MnFe2S4 [I-42m] by r²SCAN -> magnetization M 0.00 μ_B/atom
AgLa [Cmcm] by r²SCAN -> magnetization M 0.00 μ_B/atom
GaInCu₂S₄ [I4̄] by r²SCAN -> magnetization M 0.00 μ_B/atom
TiBiO₃ [Fd3̄m] by r2SCAN+U+rVV10 -> magnetization M 0.00 μ_B/atom
Rh₂Si₃Bi [P2/m] by r²SCAN -> magnetization M 0.00 μ_B/atom
AgCu2O4 [I41/a] by r²SCAN (remark: the magnetic order is undecided) -> magnetization M 0.14 μ_B/atom
NbInO₃ [Pca2₁] by r2SCAN+rVV10 -> magnetization M 0.00 μ_B/atom
GaSe [Pmn2₁] by vdW-DF-cx -> magnetization M 0.00 μ_B/atom
GaVTi₂ [P4/mmm] by r²SCAN -> magnetization M 0.42 μ_B/atom
PdNi₃P₂ [P6̄2m] by r²SCAN -> magnetization M 0.00 μ_B/atom
Cu₅O₄F [P1] by HSE06 -> magnetization M 0.00 μ_B/atom
GeSe₂S [P2₁/c] by r²SCAN -> magnetization M 0.00 μ_B/atom
Ru₂SO₆ [P1] by r2SCAN+rVV10 -> magnetization M 0.03 μ_B/atom
FeZnO₂ [Pmc2₁] by r2SCAN+U -> magnetization M 0.00 μ_B/atom
InAuS₂ [I4̄2m] by r2SCAN+rVV10 -> magnetization M 0.00 μ_B/atom
Zn9Be2Mn2As2Te10 [P42/nmc] by r2SCAN+rVV10 -> magnetization M 0.00 μ_B/atom
NbOsO₄ [Pc] by r²SCAN -> magnetization M 0.00 μ_B/atom
AlZnAgO₃ [P4/nmm] by r²SCAN -> magnetization M 0.00 μ_B/atom
BeFe₃Sc₃Si₂ [P6̄2m] by r²SCAN -> magnetization M 0.75 μ_B/atom
SnGd₂O₅ [R3̄m] by r2SCAN+rVV10 -> magnetization M 0.00 μ_B/atom
SnSbTe [P3̄m1] by r²SCAN -> magnetization M 0.00 μ_B/atom
Re3C [R-3m] by r²SCAN -> magnetization M 0.00 μ_B/atom
Sc₄BBi₂ [P3̄m1] by r²SCAN -> magnetization M 0.00 μ_B/atom
Be₂SiO₂NF [P2₁/m] by r²SCAN -> magnetization M 0.00 μ_B/atom